Within r2SCAN, Ca3In2P4 (space group C2/c) is found to have an E$_{hull}$ of 44 meV/atom, an E$_{coh}$ of 3.70 eV/atom and a density of 3.48 g cm⁻³. Sr$_2$GeTe$_2$S$_2$ (space group #11) was studied in HSE06, where its calculated smallest valence-to-conduction band separation at the same k-point equals 1.39 eV, its calculated SOC-corrected band gap equals 0.98 eV and its calculated lowest direct energy gap with spin–orbit effects equals 1.31 eV. PdPtCu$_2$ intermetallic (space group #225) was studied in r2SCAN, where its L* (CIELAB colour) equals 83, its CIELAB a* equals 0.00, its CIELAB yellow-blue coordinate b* equals 4 and its C* equals 4. C$_{12}$H$_{12}$Dy$_2$N$_2$O$_{16}$ (space group #2) was studied in r²SCAN+rVV10 (remark: 4f levels left out), where its E$_{hull}$ equals 122 meV/atom and its density equals 2.97 g cm⁻³. Within r2SCAN, MgHf$_3$Pd$_4$ intermetallic (space group #123) is found to have an average partial charge on magnesium by Bader partitioning of 1.58 e, an average partial charge on hafnium by Bader partitioning of 1.65 e and an average partial charge on palladium by Bader partitioning of -1.63 e. Within r2SCAN, V$_2$BaTeO$_8$ (space group #12) is found to have a number of electrons in occupied 5p states per Te atom of 1.5, a tellurium 5p band centre (filled states only, valence band top at zero) of -6.33 eV, a number of electrons in occupied 2p states per O atom of 4.9 and an oxygen 2p band centre (filled states only, valence band top at zero) of -3.45 eV. Zr$_2$PdAl$_3$ intermetallic (space group #194) was studied in r2SCAN, where its mean ε2 over 800–2500 nm (interband only, no Drude term) equals 37. HfZnAl intermetallic (space group #187) was studied in r2SCAN, where its Fermi-level DOS including spin-orbit effects equals 0.30 per eV per atom and its cohesive energy including spin-orbit coupling equals 4.11 eV/atom. zirconium aluminum oxide (Zr$_{10}$Al$_6$O) (space group #162) was studied in r2SCAN, where its elastic tensor component C$_{11}$ equals 195 GPa, its elastic tensor component C$_{12}$ equals 85.9 GPa, its elastic tensor component C$_{13}$ equals 83.8 GPa, its elastic tensor component C$_{33}$ equals 111 GPa, its elastic tensor component C$_{44}$ equals 61.9 GPa and its elastic tensor component C$_{15}$ equals 8.7 GPa. Within r²SCAN+U, magnesium indium tungsten oxide (MgIn$_6$WO$_{12}$) (space group #2) is found to have a mean Bader atomic volume of magnesium of 4.4 Å³, a mean Bader atomic volume of indium of 12.4 Å³, a mean Bader atomic volume of tungsten of 11.5 Å³ and a mean Bader atomic volume of oxygen of 13.5 Å³. Within r2SCAN, Ti$_2$V$_3$Mo$_4$ intermetallic (space group #164) is found to have an ε$_2$^inter(3 eV) of 19 and an ε$_2$^inter(5 eV) of 14. Within r²SCAN+U, SrNpZrO6 (space group P-31c) is found to have an atomic volume of 15.7 Å^3/atom.